Simulation summary

* Ag₄LaMg₈ (space group I4/mmm): DFT (PBEsol) bulk modulus B 57 GPa
* Mg₂Pd (space group I4/mcm): PET-OMat-S (machine-learned potential) bulk modulus B 58 GPa
* AsCaP₂ (space group P1̄): DFT (PBEsol) bulk modulus B 55 GPa
* AlGa₂InO₆ (space group P3₁): MACE-MPA-0 (machine-learned potential) bulk modulus B 60 GPa
* Bi2In2Sb2Te9 (space group C2/m): rVV10 bulk modulus B 34 GPa
* CoTa₆W₅ (space group Immm): DFT (PBEsol) bulk modulus B 258 GPa
* Fr2ScAgCl6 (space group Fm-3m): DFT (PBEsol) bulk modulus B 32 GPa
* Ir₄ScY₃ (space group P4/mmm): DFT (PBEsol) bulk modulus B 153 GPa